HSE06 hybrid DFT predicts that Cd(OH)F (#19) has a calculated least direct gap of 3.87 eV.